Al₂O₃ (amorphous, 7.2 surface F per nm²), surface Al atom (bonded to F and 4 O, and to F of the adsorbate; 3.4 Å below the adsorbate-free surface's top heavy atom) beside reacted SiF4 (split into F3Si (on Al, F and O) and F (on Al)), coverage 0.90 × 10¹⁴ cm⁻² by r2SCAN+rVV10 (remark: one small patch, and a learned potential made the glass; the surface is metastable, as it has a lower form; other products may be lower) → Al–F bond length 1.77 Å, length of the shortest aluminum–oxygen bond 1.81 Å, Al-O bond length (max) 1.99 Å, Al–F bond length to the adsorbate 2.07 Å